Calculated properties

DFT-r2SCAN run on PtAu3 (space group C2/m, monoclinic) finished: Vzz at the Pt nucleus = -3.97 ×10²¹ V/m², asymmetry parameter of the electric field gradient at Pt = 0.03
DFT-r2SCAN run on Mg2Pt2Al (space group C2/c, monoclinic) finished: Vzz at the Pt nucleus = -37.3 ×10²¹ V/m², asymmetry parameter of the electric field gradient at Pt = 0.38
DFT-r2SCAN run on KIrBeH6 (space group P312, trigonal) finished: Vzz at the Ir nucleus = 14.7 ×10²¹ V/m², asymmetry parameter of the electric field gradient at Ir = 0.00
DFT-r2SCAN run on Pt2ZrAl (space group Pnma, orthorhombic) finished: Vzz at the Pt nucleus = -15.7 ×10²¹ V/m², asymmetry parameter of the electric field gradient at Pt = 0.46
r2SCAN+rVV10 run on Ba2AgAuAs2 (space group P-6m2, hexagonal) finished: Vzz at the Au nucleus = 46.9 ×10²¹ V/m², asymmetry parameter of the electric field gradient at Au = 0.00, Au NQCC (absolute value) = 621 MHz, highest Au NQR frequency = 310 MHz
DFT-r2SCAN run on Sr4PtAg3 (space group Pmm2, orthorhombic) finished: Vzz at the Pt nucleus = -12.4 ×10²¹ V/m², asymmetry parameter of the electric field gradient at Pt = 0.85
r2SCAN+U run on NiIrO4 (space group Cmmm) finished: Vzz at the Ir nucleus = 29.0 ×10²¹ V/m², asymmetry parameter of the electric field gradient at Ir = 0.94
DFT-r2SCAN run on TaPd2Au (space group Pmmm, orthorhombic) finished: Vzz at the Au nucleus = 9.54 ×10²¹ V/m², asymmetry parameter of the electric field gradient at Au = 0.01, Au NQCC (absolute value) = 126 MHz, highest Au NQR frequency = 63.1 MHz
r2SCAN+rVV10 run on PtAuBi4 (space group P21/c) finished: Vzz at the Pt nucleus = -2.62 ×10²¹ V/m², asymmetry parameter of the electric field gradient at Pt = 0.58
DFT-r2SCAN run on ScAuAl2 (space group Cmcm, orthorhombic) finished: Vzz at the Au nucleus = 13.6 ×10²¹ V/m², asymmetry parameter of the electric field gradient at Au = 0.22
DFT-r2SCAN run on Pd6AuBi2 (space group C2/m, monoclinic) finished: Vzz at the Au nucleus = -9.21 ×10²¹ V/m², asymmetry parameter of the electric field gradient at Au = 0.72, Au NQCC (absolute value) = 122 MHz, highest Au NQR frequency = 65.9 MHz
DFT-r2SCAN run on Pt2Ag3Au4 (space group C2/m, monoclinic) finished: Vzz at the Pt nucleus = 2.73 ×10²¹ V/m², asymmetry parameter of the electric field gradient at Pt = 0.48
DFT-r2SCAN run on YPtAl5 (space group P4/mmm, tetragonal) finished: Vzz at the Pt nucleus = 4.93 ×10²¹ V/m², asymmetry parameter of the electric field gradient at Pt = 0.00
DFT-r2SCAN run on Sc2CoAu (space group P4/mmm, tetragonal) finished: Vzz at the Au nucleus = 11.7 ×10²¹ V/m², asymmetry parameter of the electric field gradient at Au = 0.00, Au NQCC (absolute value) = 155 MHz, highest Au NQR frequency = 77.7 MHz
DFT-r2SCAN run on Hf2Rh2Au (space group P4/mbm, tetragonal) finished: Vzz at the Au nucleus = 34.4 ×10²¹ V/m², asymmetry parameter of the electric field gradient at Au = 0.00, Au NQCC (absolute value) = 455 MHz, highest Au NQR frequency = 227 MHz
DFT-r2SCAN run on Sr2NiIrAl4 (space group Amm2) finished: Vzz at the Ir nucleus = 22.5 ×10²¹ V/m², asymmetry parameter of the electric field gradient at Ir = 0.30